Calculated properties

When a (100) film of V2MnPd8 (about 13 Å thick (on the ordered crystal's own axes)) is calculated with DFT-PBEsol (remark: doubtful), the theoretical band gap is 0.00 eV.